Computed values

amorphous SiBAlON (26.9 at.% Si, 12.2 at.% B, 2.9 at.% Al, 20.9 at.% O and 37.1 at.% N)
functional: r2SCAN+rVV10
remark: a learned potential made the glass
harmonic heat capacity (100 K): 0.197 J/(g K)
harmonic heat capacity (150 K): 0.353 J/(g K)
harmonic heat capacity (200 K): 0.497 J/(g K)
harmonic heat capacity (250 K): 0.626 J/(g K)
harmonic heat capacity (300 K): 0.736 J/(g K)
harmonic heat capacity (400 K): 0.908 J/(g K)

amorphous Co-B-Nb (24 at.% B and 13 at.% Nb, balance Co)
functional: r2SCAN meta-GGA
remark: a learned potential made the glass
harmonic heat capacity (100 K): 0.208 J/(g K)
harmonic heat capacity (150 K): 0.296 J/(g K)
harmonic heat capacity (200 K): 0.350 J/(g K)
harmonic heat capacity (250 K): 0.385 J/(g K)
harmonic heat capacity (300 K): 0.409 J/(g K)
harmonic heat capacity (400 K): 0.436 J/(g K)

amorphous zinc silicon indium oxide (Zn0.49Si0.3In0.21O1.405)
functional: r2SCAN+rVV10
remark: a learned potential made the glass
harmonic heat capacity (100 K): 0.223 J/(g K)
harmonic heat capacity (150 K): 0.320 J/(g K)
harmonic heat capacity (200 K): 0.395 J/(g K)
harmonic heat capacity (250 K): 0.453 J/(g K)
harmonic heat capacity (300 K): 0.497 J/(g K)
harmonic heat capacity (400 K): 0.558 J/(g K)

amorphous niobium titanium oxide (Nb0.63Ti0.37O2.315)
functional: r2SCAN+rVV10
remark: a learned potential made the glass
harmonic heat capacity (500 K): 0.641 J/(g K)
harmonic heat capacity (600 K): 0.665 J/(g K)

amorphous Si79H21 at 2.191 g/cm³
functional: r2SCAN+rVV10
remark: a learned potential made the glass
harmonic heat capacity (100 K): 0.307 J/(g K)
harmonic heat capacity (150 K): 0.478 J/(g K)
harmonic heat capacity (200 K): 0.616 J/(g K)
harmonic heat capacity (250 K): 0.717 J/(g K)
harmonic heat capacity (300 K): 0.790 J/(g K)
harmonic heat capacity (400 K): 0.882 J/(g K)

amorphous Ga-Zn-O (cation ratio Ga:Zn = 76:24)
functional: r2SCAN+rVV10
remark: a learned potential made the glass
harmonic heat capacity (500 K): 0.581 J/(g K)
harmonic heat capacity (600 K): 0.601 J/(g K)

amorphous Si16Se73Te11
functional: r2SCAN+rVV10
remark: a learned potential made the glass
harmonic heat capacity (500 K): 0.318 J/(g K)
harmonic heat capacity (600 K): 0.321 J/(g K)

amorphous silicon aluminum oxide (Si0.75Al0.25O1.875)
functional: r2SCAN+rVV10
remark: a learned potential made the glass
harmonic heat capacity (500 K): 0.979 J/(g K)
harmonic heat capacity (600 K): 1.04 J/(g K)

amorphous In-Ge-O (cation ratio In:Ge = 95:5)
functional: r2SCAN+rVV10
remark: a learned potential made the glass
harmonic heat capacity (500 K): 0.419 J/(g K)
harmonic heat capacity (600 K): 0.430 J/(g K)

amorphous La51Zr42Ge7 oxide
functional: r2SCAN+rVV10
remark: a learned potential made the glass
harmonic heat capacity (500 K): 0.441 J/(g K)
harmonic heat capacity (600 K): 0.452 J/(g K)

amorphous aluminum lanthanum calcium oxide (Al0.6La0.24Ca0.16O1.42)
functional: r2SCAN+rVV10
remark: a learned potential made the glass
harmonic heat capacity (100 K): 0.218 J/(g K)
harmonic heat capacity (150 K): 0.332 J/(g K)
harmonic heat capacity (200 K): 0.423 J/(g K)
harmonic heat capacity (250 K): 0.494 J/(g K)
harmonic heat capacity (300 K): 0.549 J/(g K)
harmonic heat capacity (400 K): 0.622 J/(g K)

amorphous SiLaBON (24.1 at.% Si, 11.1 at.% La, 1.9 at.% B, 53.5 at.% O and 9.4 at.% N)
functional: r2SCAN+rVV10
remark: a learned potential made the glass
harmonic heat capacity (500 K): 0.629 J/(g K)
harmonic heat capacity (600 K): 0.664 J/(g K)

amorphous Si0.71B0.29:H (38 at.% H, ρ = 1.761 g/cm³)
functional: r2SCAN+rVV10
remark: a learned potential made the glass; the alloy has partly unmixed
harmonic heat capacity (100 K): 0.339 J/(g K)
harmonic heat capacity (150 K): 0.532 J/(g K)
harmonic heat capacity (200 K): 0.704 J/(g K)
harmonic heat capacity (250 K): 0.848 J/(g K)
harmonic heat capacity (300 K): 0.965 J/(g K)
harmonic heat capacity (400 K): 1.13 J/(g K)

amorphous gallium tantalum hafnium oxide (Ga0.39Ta0.33Hf0.28O1.97)
functional: r2SCAN+rVV10
remark: a learned potential made the glass
harmonic heat capacity (100 K): 0.140 J/(g K)
harmonic heat capacity (150 K): 0.207 J/(g K)
harmonic heat capacity (200 K): 0.258 J/(g K)
harmonic heat capacity (250 K): 0.298 J/(g K)
harmonic heat capacity (300 K): 0.327 J/(g K)
harmonic heat capacity (400 K): 0.366 J/(g K)

amorphous As37S39Se24
functional: r2SCAN+rVV10
remark: a learned potential made the glass
harmonic heat capacity (500 K): 0.408 J/(g K)
harmonic heat capacity (600 K): 0.412 J/(g K)

amorphous indium tin aluminum hafnium oxide (In0.38Sn0.36Al0.18Hf0.08O1.72)
functional: r2SCAN+rVV10
remark: a learned potential made the glass
harmonic heat capacity (100 K): 0.155 J/(g K)
harmonic heat capacity (150 K): 0.235 J/(g K)
harmonic heat capacity (200 K): 0.298 J/(g K)
harmonic heat capacity (250 K): 0.346 J/(g K)
harmonic heat capacity (300 K): 0.382 J/(g K)
harmonic heat capacity (400 K): 0.427 J/(g K)